When monoclinic Re2MoS4SeTe [#8] is calculated with vdW-DF (remark: doubtful: it includes the strain energy of another functional's geometry), the mixing enthalpy with respect to Cm Mo3S4SeTe and Cm Re3S4SeTe is -25.78 meV atom⁻¹.